Formula, Case, Functional, Remark, Initial-state O 1s binding-energy shift (relative to its element's mean in the defect-free film) [eV], Initial-state O 1s binding-energy shift (relative to the same atom without the defect) [eV]
"InGaZnO₄ (amorphous, quench rate = 270 K/ps)", "O atom (bonded to 3 In and 1 Ga; 3.59 Å from the defect) at an O vacancy (charge 0; the missing O was bonded to 2 In and 1 Ga; nearest metals Ga at 1.7 Å, In at 2.0 Å, In at 2.5 Å, Zn at 2.9 Å and In at 3.0 Å)", DFT-r2SCAN, not checked against measurements; a learned potential made the glass; with the core hole its sign may differ, 0.52, 0.12